Calculated properties

compound, system, functional, remark, result
"Mo(110), with half a layer of O in threefold hollows (2×1) versus methylated amorphous SiO2 (a model of SiOCH), with 2.8 Si-CH3 and 1.4 OH per nm²", "initial uptake of tricarbonyl(2,3-dimethylbutadiene)ruthenium with no inhibitor, precursor at 10 Pa", transition-state theory on r2SCAN+rVV10 (no better than guessing on published processes), "this method missed its lab check on sticking probabilities; first steps on ideal surfaces, not a film's selectivity; one patch of a glass that a learned potential made; the limits are for a further step that takes 1 s or no time; the slab may have a lower form; this approach missed its lab check on selectivity; uptake on O-covered Mo may be too high; uptake on SiOCH may be too low", "lower limit of the log₁₀ uptake-rate ratio, O-covered Mo to SiOCH, at 350 °C 8.7"
α-cristobalite SiO2(101) with 4.9 single silanols per nm², "reaction O-[C3H9Si]* + MoCl5 → O-MoCl4* + [C3H9Si]Cl at a full inhibitor layer of (dimethylamino)trimethylsilane (bound by SiMe3(NMe2) + H* → SiC3H9* + C2H7N; 2.5 per nm²), 1.63 nm² cell, gas at 10 Pa", transition-state theory on optB88-vdW//r2SCAN+rVV10, not checked against measurements; a higher saddle may lie on the way; with estimated vibrations, log10[k(400 °C)/s⁻¹] for the adsorbed precursor state reacting -12.1
a-HfO2 (6.7 OH/nm²), "diethylzinc adsorbed on a full inhibitor layer of (dimethylamino)trimethylsilane (bound by SiMe3(NMe2) + H* → SiC3H9* + C2H7N; 2.5 per nm²), less one molecule per cell,, A = 1.19 nm² per cell", r2SCAN+rVV10, one patch of a glass that a learned potential made, "d(Zn_ads–O_surf), shortest 2.16 angstrom; vertical distance of the precursor's Zn above the undisturbed layer's highest heavy atom -2.8 angstrom; total Bader charge of the adsorbed molecule -0.04 e"
hydroxylated (0001) surface of hexagonal La2O3 with 10.0 OH groups per nm², "reaction O-H* + Ru(EtCp)2 → O-Ru(EtCp)* + EtCpH (Ru(EtCp)2 = bis(ethylcyclopentadienyl)ruthenium) at a full inhibitor layer of aniline (bound by aniline + OH* → C6H6N* + H2O; 3.3 per nm²), less one molecule per cell,, A = 1.20 nm² per cell", ωB97M-V//r2SCAN+rVV10, "not checked against measurements; the slab has a lower form; the surface has many forms, and lower ones may exist", "transition-state energy relative to the separated reactants 2.06 eV; Ea from the adsorbed state 3.20 eV; ΔETS, inhibited minus uninhibited surface, each at its best site 0.25 eV"
bare TiN(100) slab, "reaction [CH3O]* + Ru(PhEt)(Et-chd) → [CH3O]Ru(PhEt)* + Et-chd (Ru(PhEt)(Et-chd) = (1-ethyl-1,4-cyclohexadiene)(ethylbenzene)ruthenium) at a full inhibitor layer of trimethoxy(propyl)silane (bound by Si(nPr)(OMe)3 → SiC5H13O2* + CH3O*; 1.7 per nm²), less one molecule per cell,, supercell area 1.78 nm², p_gas = 10 Pa", transition-state theory on r2SCAN+rVV10, "not checked against measurements; a spectator ligand has slipped on or left its metal; from a constrained structure, not a true saddle; with estimated vibrations", log10 of the frequency factor for reaction of the adsorbed molecule in s⁻¹ at 250 °C 13.9; log10[k(250 °C)/s⁻¹] for the adsorbed precursor state reacting -14.3
clean WC(0001) (W-terminated), "reaction [C6H5N]H* + HfCl4 → [C6H5N]HfCl3* + HCl at a full inhibitor layer of aniline (bound by aniline → C6H6N* + ½ H2; 3.4 per nm²), supercell area 0.88 nm², p_gas = 10 Pa", transition-state theory on rev-vdW-DF2//r2SCAN+rVV10, "not checked against measurements; from a constrained structure, not a true saddle; the layer has a lower form; the products lie above the transition state; with estimated vibrations", "log10(net TOF / s⁻¹) at 150 °C, without competing reactions -6.5; log10(net TOF / s⁻¹) at 250 °C, without competing reactions -5.4; log10(net TOF / s⁻¹) at 350 °C, without competing reactions -4.6"
bare C54-TiSi2(001), "reaction [C2H5O]* + Hf(NMe2)4 → NMe2* + [C2H5O]Hf(NMe2)3 (Hf(NMe2)4 = tetrakis(dimethylamido)hafnium) at a full inhibitor layer of ethanol (bound by EtOH → C2H5O* + H*; 5.1 per nm²), less one molecule per cell,, 1.57 nm² cell, gas at 10 Pa", transition-state theory on r2SCAN+rVV10, "not checked against measurements; a lower path may exist; from a constrained structure, not a true saddle; other bonds change too; the slab has a lower form; with estimated vibrations", "log10(net TOF / s⁻¹) at 150 °C, without competing reactions -18.9; log10(net TOF / s⁻¹) at 250 °C, without competing reactions -16.6; log10(net TOF / s⁻¹) at 350 °C, without competing reactions -15.1"
"Si0.5Ge0.5(100)-(2×1), with one H on each dimer atom", "reaction Ge-H* + HfCp(NMe2)3 → Ge-Hf(C5H5)(NMe2)2* + HNMe2 (HfCp(NMe2)3 = (cyclopentadienyl)tris(dimethylamido)hafnium), 1.22 nm² cell, gas at 10 Pa", transition-state theory on r2SCAN+rVV10, this method missed its lab check on sticking probabilities; one random arrangement of the alloy, Arrhenius activation energy of the reaction from the adsorbed state at 250 °C 0.27 eV; log10 of the frequency factor for reaction of the adsorbed molecule in s⁻¹ at 250 °C 12.6; log10[k(250 °C)/s⁻¹] for the adsorbed precursor state reacting 10.0; log10 of the backward rate constant (s⁻¹) at 250 °C 10.9; log10 of the reactive sticking coefficient at 250 °C -3.5
bare (110) face of tungsten, "reaction [C4H9S]* + MoF6 → F* + [C4H9S]MoF5* at a full inhibitor layer of butanethiol (bound by BuSH → C4H9S* + ½ H2; 6.1 per nm²), A = 1.48 nm² per cell", optB88-vdW//r2SCAN+rVV10, not checked against measurements, reaction energy from the separated reactants to the adsorbed products -0.16 eV; E(separated products) − E(separated reactants) 1.80 eV
"clean CoSi2(111) whose top three atomic planes are Si, Co and Si, in that order", "tricarbonyl(trimethylenemethane)ruthenium adsorbed, A = 1.10 nm² per cell", transition-state theory on optB88-vdW//r2SCAN+rVV10, "not checked against measurements; a lower, reacted state exists; includes a rearrangement of the surface; the adsorbed molecule has a nearly broken bond", Arrhenius desorption activation energy of the intact molecule at 250 °C 2.28 eV; log10 of the molecular desorption rate constant in s⁻¹ at 150 °C -6.9; log10 of the molecular desorption rate constant in s⁻¹ at 250 °C -1.7; log10 of the molecular desorption rate constant in s⁻¹ at 350 °C 1.9; log10 of the molecular desorption rate constant in s⁻¹ at 450 °C 4.4
a-Si3N4 slab terminated by NH2 (4.3 nm⁻²) and NH (4.3 nm⁻²), "reaction N-H* + Y(MeCp)3 → N-Y(MeCp)2* + MeCpH (Y(MeCp)3 = tris(methylcyclopentadienyl)yttrium), A = 1.16 nm² per cell", r2SCAN+rVV10, one patch of a glass that a learned potential made; the reference surface relaxed to a lower form; the slab has a lower form, H–C separation at the saddle point for the bond that forms 1.30 angstrom; Y–N separation at the saddle point for the bond that forms 2.36 angstrom; dTS(N–H) of the bond cleaved in the reaction 1.52 angstrom; smallest of the 5 scissile yttrium–carbon bond distances at the transition state 2.80 angstrom; longest of the 5 scissile Y–C bond lengths in the TS geometry 3.21 angstrom; lower bound on the magnitude of the imaginary vibrational frequency at the transition state 843 1/cm
bare (0001) face of ruthenium, "bis(cyclopentadienyl)dimethylhafnium adsorbed on a full inhibitor layer of acetic acid (bound by AcOH → C2H3O2* + ½ H2; 7.6 per nm²), A = 1.57 nm² per cell", transition-state theory on optB88-vdW//r2SCAN+rVV10, not checked against measurements; with estimated vibrations, log10 of the molecular desorption rate constant in s⁻¹ at 150 °C 11.7; log10 of the molecular desorption rate constant in s⁻¹ at 250 °C 12.9
Mo(110) with a (2×1) overlayer of 0.5 ML O in threefold hollow sites, "MoO2Cl2 adsorbed on a full inhibitor layer of (dimethylamino)trimethylsilane (bound by SiMe3(NMe2) → SiC3H9* + C2H6N*; 1.1 per nm²), A = 1.82 nm² per cell", transition-state theory on optB88-vdW//r2SCAN+rVV10, "not checked against measurements; the inhibitors move aside, over an unknown barrier; with estimated vibrations", Arrhenius desorption activation energy of the intact molecule at 400 °C 2.10 eV; log10 of the molecular desorption rate constant in s⁻¹ at 250 °C -2.4; log10 of the molecular desorption rate constant in s⁻¹ at 400 °C 2.1; log10 of the molecular desorption rate constant in s⁻¹ at 550 °C 5.0
"Ge(100)-(2×1) with two H per dimer, one on each dimer atom", "SiCl4 adsorbed, A = 1.28 nm² per cell", transition-state theory on HSE06-D3(BJ)//r2SCAN+rVV10, not checked against measurements, log10 of the molecular desorption rate constant in s⁻¹ at 150 °C 11.0; log10 of the molecular desorption rate constant in s⁻¹ at 250 °C 11.9; log10 of the molecular desorption rate constant in s⁻¹ at 350 °C 12.5; log10 of the molecular desorption rate constant in s⁻¹ at 450 °C 12.9
Si(110):H with one Si–H bond per top-layer atom, "reaction Si-H* + HfCl4 → Si-Cl* + HfHCl3, A = 1.25 nm² per cell", r2SCAN+rVV10, -, Si–Cl separation at the saddle point for the bond that forms 2.59 angstrom; Hf–H separation at the saddle point for the bond that forms 1.92 angstrom; dTS(Si–H) of the bond cleaved in the reaction 1.64 angstrom; dTS(Hf–Cl) of the bond cleaved in the reaction 2.47 angstrom; lower bound on the magnitude of the imaginary vibrational frequency at the transition state 87 1/cm; ZPE contribution to the energy of the transition state measured from the separated reactants 0.01 eV
a-Al2O3 (7.2 OH/nm²), "reaction Mo(CO)6 → Mo(CO)5* + CO at a full inhibitor layer of octylphosphonic acid (bound by OctPO3H2 → OctPO3H2*; 4.5 per nm²), supercell area 1.11 nm², p_gas = 10 Pa", transition-state theory on rev-vdW-DF2//r2SCAN+rVV10, "not checked against measurements; a structure isn't fully relaxed; from a constrained structure, not a true saddle; one patch of a glass that a learned potential made; the reference layer relaxed to a lower form; the slab has a lower form; with estimated vibrations", log10[k(250 °C)/s⁻¹] for the adsorbed precursor state reacting -55.3